Calculated properties

Formula, Symmetry, Functional, Remark, net spin moment [μ_B/atom]
NaCuTe, "P4/nmm, No. 129", r²SCAN+rVV10, -, 0.00
stannite Cu2CdSnS4, I-42m, r2SCAN, -, 0.00
Ga3AsS3, "Pmn2_1, No. 31", r2SCAN, -, 0.00
SrSiH, "Cmcm, No. 63", r2SCAN, -, 0.00
M'-fergusonite ErTaO4, -, r2SCAN, 4f moments left out, 0.00
KRuHgAs, "P4/nmm, No. 129", r2SCAN, -, 0.00
B2 TiPt, "Pm-3m, No. 221", r2SCAN, -, 0.00
La6RuPt, "P2_1/m, No. 11", r2SCAN, -, 0.14
BiTe2Br4, "P-1, No. 2", r²SCAN+rVV10, -, 0.00
Hf2NCl2, "R-3m, No. 166", r²SCAN+rVV10, -, 0.19
NaAgTe, "Pnma, No. 62", r2SCAN, -, 0.00
Dy2Pt4Ga3, "R-3m, No. 166", r2SCAN, 4f moments left out, 0.00
TaMoB2, "Amm2, No. 38", r2SCAN, -, 0.00
LaB2N3, "Fdd2, No. 43", r2SCAN, -, 0.00
Cs2GeO3, "Cmcm, No. 63", r2SCAN, -, 0.00
ThSn2, "Cmcm, No. 63", r²SCAN+rVV10, -, 0.00
C14 Laves phase YTc2, -, r2SCAN, -, 0.00
Rb2SnGeO3, "R3m, No. 160", HSE06, -, 0.00
MgRhH, P4/mmm, r2SCAN, -, 0.00
Zn2NF, "Pmc2_1, No. 26", r²SCAN+rVV10, -, 0.00
Na3GeS3, "R-3, No. 148", r²SCAN+rVV10, -, 0.00
Ba2(O2)F2, "C2/m, No. 12", r²SCAN+rVV10, -, 0.00
Ge2(BO3)I, "P321, No. 150", r²SCAN+rVV10, -, 0.00
LiZnSb, "F-43m, No. 216", r²SCAN+rVV10, -, 0.00
Y5HfCu6Si6, "P-31m, No. 162", r2SCAN, -, 0.00
Ba3Pd2Bi2S, "Cmcm, No. 63", r2SCAN, -, 0.00
NbWNO7, Imm2, r²SCAN+D4, -, 0.00
BaCrS2Br, P4/mmm, r²SCAN+rVV10, -, 0.00
TiNb2Ge2, "Cmmm, No. 65", r2SCAN, -, 0.00
MgGe2, "Cmcm, No. 63", r2SCAN, -, 0.00
KAg5Se, P-3, r²SCAN+rVV10, -, 0.00
Mn4AsP3, "Pm, No. 6", r2SCAN, the magnetic order is undecided, 0.00